At the vdW-DF3-opt2 level, β-SnSe [Cmcm] shows an exfoliation energy of 32.0 meV/Å².
According to r2SCAN+rVV10, KSr5Cr8P8 [Amm2] has an exfoliation energy of 37.0 meV/Å² and an exfoliation energy without the dispersion term of 27.8 meV/Å².
At the r2SCAN+U+rVV10 level, Co8AlTi3TcSi16O51 [P1] shows an exfoliation energy of 5.2 meV/Å².
According to r2SCAN+rVV10, TaS3 [C2/m] has an exfoliation energy of 22.3 meV/Å² and an exfoliation energy without the dispersion term of 1.7 meV/Å².
At the r2SCAN+D4 level, LaBr2 [P-3m1] shows an exfoliation energy of 9.9 meV/Å².
According to r2SCAN+rVV10, Sr2Pb4(OH)2S5 [R-3m] has an exfoliation energy of 22.6 meV/Å².
At the r2SCAN+rVV10 level, AgAlP2S6 [P-31c] shows an exfoliation energy of 16.6 meV/Å².
According to r2SCAN+D3, Zr13Te18 [P-31m] has an exfoliation energy of 27.6 meV/Å² and an exfoliation energy without the dispersion term of 7.4 meV/Å².
According to r2SCAN+rVV10, CuNi(CN)4 [Cmcm] has an exfoliation energy of 14.5 meV/Å² and an exfoliation energy without the dispersion term of 5.5 meV/Å².
At the r2SCAN+rVV10 level, molybdenite (MoS2) [P6_3/mmc] shows an exfoliation energy of 22.8 meV/Å² and an exfoliation energy without the dispersion term of 2.4 meV/Å².
At the r2SCAN+U+rVV10 level, MnHAsO3 [P-31m] shows an exfoliation energy of 12.2 meV/Å² and an exfoliation energy without the dispersion term of 3.8 meV/Å².
At the r2SCAN+rVV10 level, Co2Al2Te5 [P6_3/mmc] shows an exfoliation energy of 15.9 meV/Å².